compound & system & method & shortest distance from the molecule's Mo to the surface's W [angstrom] & shortest distance from the molecule's O to the surface's W [angstrom] & height of the precursor Mo atom above the topmost heavy atom of the undisturbed layer [angstrom] & Bader net charge of the adsorbate [e] \\
\hline
W(110) (clean surface) & MoO2Cl2 adsorbed on a full inhibitor layer of 3-hexyne (bound by hexyne → C6H9* + ½ H2; 3.4 per nm²), less one molecule per cell,, 1.48 nm² cell & r2SCAN+rVV10 & 2.57 & 1.95 & -2.0 & -1.96 \\